As measured, LiClO4 (Pnma) has a formation enthalpy of -381 kJ/mol, or -0.6581 eV/atom (298.15 K). LiClO4 (Pnma) was studied in PBE0, where its formation energy from the elements equals -0.56 eV atom⁻¹.
Within rVV10, Na3Sn2ClF6 (R-3c) is found to have a formation energy from the elements of -2.52 eV atom⁻¹.